Calculated properties

crystal & space group & case & theory & result \\
\hline
YAg5Al7 & C2 & v_Al (q = 0) (next to 4 Ag and 6 Al), 26 atoms/cell & r2SCAN+rVV10+SOC & density of states N(E) averaged over approximately E_F ± 0.4 eV 0.261 states/eV per atom \\
HfNiGe2 & P4/nmm & Hf_Ni (q = 0), 32 atoms/cell & HISS & density of states N(E) averaged over approximately E_F ± 0.4 eV 0.357 states/eV per atom \\
V2PdCu & P4/mmm & Ag_Cu, 1 of 8 replaced & HSE06 & density of states N(E) averaged over approximately E_F ± 0.4 eV 0.626 states/eV per atom \\
Co3Ag2Cu2 & R3m & Ni_Cu (site 2 of 2), with 25% nickel & WC & density of states N(E) averaged over approximately E_F ± 0.4 eV 0.835 states/eV per atom; DOS spin polarization near E_F -61.74 %; net spin magnetic moment per cell 10.65 Bohr magnetons; largest atomic spin magnetic moment 1.748 Bohr magnetons \\
ordered Ge2.5Si1.5C3 & Cm & P_Ge (site 5 of 5), 1 of 20 replaced & r2SCAN+SOC & density of states N(E) averaged over approximately E_F ± 0.4 eV 0.148 states/eV per atom \\
ZrNi2Si2 & I4/mmm & V substituting for Si, 1 in 10 & vdW-DF-C09 & density of states N(E) averaged over approximately E_F ± 0.4 eV 0.654 states/eV per atom \\
W2MoVSe8 & Pmm2 & Sb_W (site 2 of 2), 1 of 4 replaced & HSE06 & density of states N(E) averaged over approximately E_F ± 0.4 eV 0.305 states/eV per atom \\
Ca4PtBiO & I4mm & v_Bi (q = 0), 35 atoms/cell & r²SCAN & density of states N(E) averaged over approximately E_F ± 0.4 eV 0.345 states/eV per atom \\
Pt2CuAl & P4/mmm & Si_Al, 1 of 8 replaced & PBEsol & density of states N(E) averaged over approximately E_F ± 0.4 eV 0.210 states/eV per atom \\
Ti8FeCoRh2 & I4/mmm & - & LDA & density of states N(E) averaged over approximately E_F ± 0.4 eV 0.950 states/eV per atom \\
BaCo6As4 & I4/mmm & Ga_As (4-fold site), 1 of 16 replaced & optPBE-vdW & density of states N(E) averaged over approximately E_F ± 0.4 eV 0.808 states/eV per atom \\
NiAg2Cu5 & Pmmm & - & r2SCAN+rVV10 & density of states N(E) averaged over approximately E_F ± 0.4 eV 0.412 states/eV per atom \\
BaSrPdAl & R3m & Ba_Sr (q = 0), 28 atoms/cell & PBEsol & density of states N(E) averaged over approximately E_F ± 0.4 eV 0.903 states/eV per atom \\
Ge8SiC & Imm2 & - & PBEsol & density of states N(E) averaged over approximately E_F ± 0.4 eV 0.112 states/eV per atom \\
Ti2IrRhNi2Al2 & P-4m2 & - & v2-sregTM & density of states N(E) averaged over approximately E_F ± 0.4 eV 0.796 states/eV per atom \\
In6O & R-3m & N_O, 1 of 4 replaced & PBEsol & density of states N(E) averaged over approximately E_F ± 0.4 eV 0.396 states/eV per atom \\